crystal, space group, theory, formation energy per atom [eV atom⁻¹]
Ti₂NbN₃, I4/mmm, PET-OMAD-S (machine-learned potential), -1.7